Calculated properties

- trigonal Hf3TiC2Ge2 in P3m1, #156: HSE mean atomic volume 15 Å³/atom
- AlNbO4 in F-43m: r2SCAN+D3(BJ)-ATM (remark: without LO-TO splitting) highest phonon wavenumber at q = 0 (without LO–TO splitting) 1047 cm^-1
- tetragonal rubidium gold hydride Rb2AuH5 in I4mm, #107: PBEsol+D3 (remark: without LO-TO splitting) highest phonon wavenumber at q = 0 (without LO–TO splitting) 2031 cm^-1
- trigonal InGa5P4As2 in P3m1, #156, lattice parameters set to InAl5P4As2 values: MS0 computed energy band gap 0.8 eV
- tetragonal Cs2PbClI5 in I4mm, #107: PET-OMat-S (machine-learned potential) maximum zone-centre phonon frequency ω_max of the modelled cell 199.6 cm^-1
- monoclinic yttrium molybdenum nitride YMoN3 in P21/m, #11: GGA-PBEsol compression modulus 133 GPa
- trigonal Ta4Ga2CN in P-3m1, #164: r²SCAN ρ 13.30 g cm⁻³, mean nearest-neighbour distance 2.338 angstrom, a 3.022 angstrom, unit-cell edge length c 14.03 angstrom, ⟨d_NN⟩ (Ga site, 12-fold coordination) 2.911 angstrom
- tetragonal Ti2FeIr2PdAl2 in P-4m2, #115, (001) in-plane biaxial strain of -1%: r²SCAN mean atomic volume 14 Å³/atom
- tetragonal intermetallic TaCuAl4 in P4/mmm, #123: WC mean density of states in a window of roughly ±0.2 eV centred on E_F 0.520 states/eV per atom
- orthorhombic Li2SnSSe2 in Imm2, #44: LC-ωPBE softest optical mode frequency at q = 0 (negative if unstable) 52.68 cm^-1
- FeTaTe3 in P21/m: rVV10 E_form -0.2 eV atom⁻¹
- zinc-blende GaN, -3% biaxial strain in (110), no Poisson relaxation: rMS-RPBEl E(ε) − E(0) 34.41 meV per atom, mean in-plane stress σ_∥ (positive = tensile) -16.00 GPa
- cubic strontium gallium oxide Sr3GaO in Pm-3m, #221: OFR2 mean atomic volume 26 Å³/atom
- LaScTe in P4/nmm: SOGGA (remark: doubtful: the average over energy may be far from the value at the Fermi level itself, and can even change the other way) mean density of states in a window of roughly ±0.2 eV centred on E_F 0.854 states/eV per atom
- rhombohedral magnesium iron fluoride MgFeF6 in R-3, #148, (0001) in-plane biaxial strain of +2.4%: GGA-PBEsol softest optical mode frequency at q = 0 (negative if unstable) -159.2 cm^-1
- trigonal scandium indium yttrium nitride Sc2InY3N6 in P-3m1, #164: r2SCANh computed minimum direct band gap 2.134 eV